{"formula": "monoclinic CdZn15S10Te6", "sg": "Cm", "case": "small pair separation", "xc": "hybrid DFT (HSE06)", "minimum Cd–Cd separation [angstrom]": 3.941}